When TaRu2Cu [Fm-3m] is calculated with GGA-PBEsol, the elastic constant C44 is 133.9 GPa, the Drude plasma energy (mean over directions) is 5.444 eV, the resistivity times mean free path, ρλ (mean over directions) is 6.402 10⁻¹⁶ Ω m², the Poisson's ratio (Hill average) is 0.359, the longitudinal speed of sound in a polycrystal is 5.239 km/s and the transverse speed of sound in a polycrystal is 2.458 km/s.
When Cd3HgZn3Te7 [R3m] is calculated with r²SCAN, the density is 5.962 g/cm³, the mean distance to the nearest neighbour is 2.725 Å, the lattice constant a is 4.497 Å, the lattice constant c is 77.64 Å and the mean distance from the Te site to its 4 nearest neighbours is 2.762 Å.
We ran r²SCAN on RbPt2Se3 [R-3m] (remark: doubtful) and found that its static dielectric constant is 10.7.
When InGa3As4 [Pmm2] (-0.5% biaxial strain in the (010) plane) is calculated with LDA, the volume is 23.3 Å³/atom.
When Ag3As11 [Cm] (+2% biaxial strain in the (001) plane) is calculated with HSE (remark: doubtful: a label or description may not fit the structure that was computed), the mean in-plane stress, positive in tension is 1.324 GPa.
When InTi5 [P-6m2] (at 10 GPa) is calculated with MACE-MPA-0 (machine-learned potential), the lowest optical phonon at the zone centre (negative if imaginary) is 55.04 cm⁻¹.
We ran optB88-vdW on bcc Pt and found that its density of states within about 0.2 eV of the Fermi level is 1.022 states/eV per atom, its mean Fermi velocity is 6.516 10⁵ m/s and its energy relative to the fcc structure is 75.53 meV/atom.
We ran r²SCAN on InAlP2 [P-4m2] (+1.5% biaxial strain in the (110) plane) and found that its volume is 23.2 Å³/atom.
When K2TlPO4 [I-42m] is calculated with SevenNet-l3i5+D3(BJ) (machine-learned potential), the volume is 17.9 Å³/atom.
When HfZr3Pd2 [P4mm] is calculated with r²SCAN, the lattice constant a is 3.318 Å, the lattice constant c is 10.81 Å, the density is 9.280 g/cm³, the mean distance to the nearest neighbour is 2.888 Å, the shortest distance from Zr to its first shell of neighbours is 2.889 Å and the longest distance from Zr to its first shell of neighbours is 3.770 Å.
When Rb2PdCuF6 [Fm-3m] is calculated with PBEsol+SOC, the net magnetic moment is 0.00 μB/atom.
We ran GGA-PBEsol on Ga2TeS [R3m] and found that its lowest optical phonon at the zone centre (negative if imaginary) is 80.05 cm⁻¹.